{"formula": "CIN", "sg": "R3m", "case": "at 1 GPa", "xc": "HSE06+BSE", "ground-state direct-exciton binding energy [eV]": 1.642, "optical gap (lowest bright exciton) [eV]": 4.070, "n(589 nm) with excitonic effects": 2.065}
{"formula": "MgLa2TiO6", "sg": "C2/m", "case": "+2.4% uniaxial strain along [001], other dimensions held", "xc": "HSE06+BSE", "remark": "doubtful", "ground-state direct-exciton binding energy [eV]": 0.776, "optical gap (lowest bright exciton) [eV]": 4.315, "n(589 nm) with excitonic effects": 2.282}
{"formula": "InVO4-III", "case": "+1.5% shear strain between [010] and [001]", "xc": "G0W0+BSE", "ground-state direct-exciton binding energy [eV]": 1.109, "optical gap (lowest bright exciton) [eV]": 4.455, "n(589 nm) with excitonic effects": 2.020}
{"formula": "Li2GaO2F", "sg": "P-3m1", "case": "on the lattice of Li2AlO2F", "xc": "HSE06+BSE", "ground-state direct-exciton binding energy [eV]": 0.822, "n(589 nm) with excitonic effects": 1.792}
{"formula": "MgHfF6", "sg": "Fm-3m", "xc": "HSE06+BSE", "remark": "doubtful: the reference from which the result counts may be unsound", "ground-state direct-exciton binding energy [eV]": 3.530}
{"formula": "MgSeO4", "sg": "I-4", "xc": "HSE06+BSE", "ground-state direct-exciton binding energy [eV]": 2.963, "optical gap (lowest bright exciton) [eV]": 4.711, "n(589 nm) with excitonic effects": 1.568}
{"formula": "Cs2TeO4", "sg": "I-42m", "case": "on the lattice of Rb2TeO4", "xc": "HSE06+BSE", "ground-state direct-exciton binding energy [eV]": 2.745, "optical gap (lowest bright exciton) [eV]": 3.316}
{"formula": "geikielite (MgTiO3)", "sg": "R-3", "case": "+2% biaxial strain in the (11-20) plane", "xc": "HSE06+BSE", "ground-state direct-exciton binding energy [eV]": 0.914, "optical gap (lowest bright exciton) [eV]": 4.296, "n(589 nm) with excitonic effects": 2.225, "observed": "unstrained MgTiO3 (geikielite (hexagonal), R-3): refractive index = 2.19 (mean index)"}